Calculated properties

[r2SCAN hyperfine tensor] 3C-SiC:ClV⁺ with side Sn, back Ge and strain (%) = (+0.83, +2, −2): dipolar coupling b of ¹³C at C1 = 20.6 MHz
[r2SCAN hyperfine tensor] diamond NV⁻ center under an applied strain of (+1, +1, +1)%: dipolar coupling b of ¹³C at C1 = 28.7 MHz